Calculated properties

With harmonic transition-state theory on optB88-vdW//rev-vdW-DF2, we obtain for the reaction Al(C2H5)2(acac)* → Al(C2H5)2* + acac* on Al/Cu-terminated θ-CuAl2(101) (acac: acetylacetonate) (remark: the same calculation in rev-vdW-DF2 missed its lab check on barriers; the barrier may be far too high, as the path may not begin at the reactant's lowest pose; DFT didn't follow the whole path) a log10 of the forward rate constant in s⁻¹ (200 °C) of 6.1, a log10 of the forward rate constant in s⁻¹ (300 °C) of 7.5, a log10 of the forward rate constant in s⁻¹ (400 °C) of 8.5, a log10 of the backward rate constant in s⁻¹ (300 °C, per site at unit coverages) of 7.8 and a log10 of the reaction probability per collision from the gas (300 °C) of -1.0. Calculations on the reaction SiFCH3* → CH3* + SiF* on Mo/Si-terminated tetragonal MoSi2(110) with harmonic transition-state theory on rev-vdW-DF2 (remark: this method missed its lab check on barriers) yield a log10 of the forward rate constant in s⁻¹ (200 °C) of 4.6, a log10 of the forward rate constant in s⁻¹ (300 °C) of 5.8, a log10 of the forward rate constant in s⁻¹ (400 °C) of 6.7 and a log10 of the backward rate constant in s⁻¹ (300 °C, per site at unit coverages) of 9.9. With harmonic transition-state theory on optB88-vdW//rev-vdW-DF2, we obtain for the reaction Ir(C2H4)(Cp)* → Ir(Cp)* + C2H4* on Ir(111) (remark: the same calculation in rev-vdW-DF2 missed its lab check on barriers; an adsorbate's ring lies on the surface, and has nearly left its metal; the barrier may be far too high, as the path may not begin at the reactant's lowest pose) a log10 of the forward rate constant in s⁻¹ (200 °C) of 3.7, a log10 of the forward rate constant in s⁻¹ (300 °C) of 5.5 and a log10 of the forward rate constant in s⁻¹ (400 °C) of 6.7. Calculations on the decomposition of adsorbed SiHCl₃ to adsorbed SiCl₃ and adsorbed H on silicon-terminated C54 TiSi₂(111) with 10.3 preadsorbed chlorine atoms per square nanometer (surface cell area 1.36 nm²) with harmonic transition-state theory on optB88-vdW//rev-vdW-DF2 (remark: the same calculation in rev-vdW-DF2 missed its lab check on clean surfaces' barriers; the surface itself rearranges; the layer rearranges into a lower form than its reference; the layer has a lower arrangement that the search missed; the barrier may be too high, as the path starts above the reactants' lowest state; counts from the reactant's rearranged layer; the top may be too high, as its layer is in a higher form than the reactant's; may include a further rebuilding of the surface; a lower path, on which other bonds change too, may exist; may be too fast, as any rise to the separated fragments isn't counted) yield a log10 of the forward rate constant in s⁻¹ (200 °C) of -3.7, a log10 of the forward rate constant in s⁻¹ (300 °C) of -0.8 and a log10 of the forward rate constant in s⁻¹ (400 °C) of 1.3.